Calculations on the (100) surface of Ag2GaAl6 (C2/m) (12.7 Å film) with PET-MAD-S 1.6 (machine-learned potential) (remark: doubtful) yield a surface energy of 1.1 J/m2.
Calculations on a TaRu$_{3}$Al$_{2}$(110) slab (P4/mmm) (d$_{slab}$ = 8.7 Å) with PET-MAD-S 1.6 (machine-learned potential) yield a surface energy of 2.7 J/m2.
Calculations on a Zr$_{4}$N$_{3}$(100) slab (I4/mmm) (d$_{slab}$ = 6.8 Å) with PBEsol yield a surface energy of 1.7 J/m2.
Calculations on a LiNbO$_{2}$(11$\bar{2}$0) slab (R3m) (d$_{slab}$ = 10.1 Å) with HSE06 yield a surface energy of 2.4 J/m2.
With PET-OMat-S (machine-learned potential), we obtain for a La$_{5}$As$_{4}$Bi(110) slab (I4/mmm) (d$_{slab}$ = 9.3 Å) a surface energy of 0.5 J/m2.
Calculations on the (010) surface of Li3TaO4 (C2/m) (4.6 Å film) with HSE06 yield a surface energy of 1.9 J/m2.
Calculations on a Cu3Au-type PtNi$_{3}$(311) slab (d$_{slab}$ = 6.5 Å) with HISS (remark: doubtful: it includes the strain energy of another functional's geometry) yield a surface energy of 1.4 J/m2.
Calculations on a SrSiV$_{2}$O$_{8}$(10$\bar{1}$0) slab (P$\bar{3}$) (d$_{slab}$ = 13.8 Å) with HSE06 yield a surface energy of 0.8 J/m2.
Calculations on the (100) surface of ZrAg2 (I4/mmm) (3.5 Å film) with PBEsol yield a surface energy of 1.8 J/m2.
Calculations on a CsSnBi(10$\bar{1}$0) slab (P6$_{3}$mc) (d$_{slab}$ = 11.9 Å) with r2SCAN yield a surface energy of 0.4 J/m2.
With PBEsol, we obtain for a Ni$_{6}$Cu$_{5}$Al(001) slab (Immm) (d$_{slab}$ = 10.7 Å) a surface energy of 2.3 J/m2.
Calculations on a PtNi$_{5}$(101) slab (P4/mmm) (d$_{slab}$ = 12.5 Å) with mBEEF (remark: doubtful: it includes the strain energy of another functional's geometry) yield a surface energy of 1.6 J/m2.